Simulation summary

ordered Hg0.5Mg0.5Te in P63mc, No. 186 by MACE-MPA-0 (machine-learned potential) => Voigt–Reuss–Hill shear modulus 13.31 GPa, isotropic Young's modulus in the Voigt–Reuss–Hill (VRH) scheme 35.34 GPa, elastic stiffness constant C11 55.69 GPa, elastic stiffness constant C12 28.55 GPa, elastic stiffness constant C13 20.63 GPa, elastic stiffness constant C33 56.92 GPa
Cu2SnP2Cl2 in Fmm2, No. 42 by PET-OMat-S (machine-learned potential) => wavenumber of the lowest-lying optical phonon at the Brillouin zone centre (negative if imaginary) -25.29 1/cm
Zr2VNb2N5 in R3m, No. 160 by PET-OMAD-S (machine-learned potential) => wavenumber of the lowest-lying optical phonon at the Brillouin zone centre (negative if imaginary) 104.3 1/cm
ordered In0.5Ga0.5S, sheet, isotropic in-plane strain of -1.5% by DFT (PBEsol) => ΔE vs. the undeformed cell 4.395 meV per atom, mean in-plane stress (σ_xx + σ_yy)/2 (negative in compression) -1.432 N/m